optB88-vdW predicts that InGaS3 (R3c) (remark: doubtful: the gap is so narrow that the bands may be inverted) has an electron band mass of 0.07 m_e.